Formula	Symmetry	Method	Remark	Formation enthalpy [eV atom⁻¹]
MnLa2C2	I4/mmm, tetragonal	AM05	doubtful: it includes the strain energy of another functional's geometry	0.11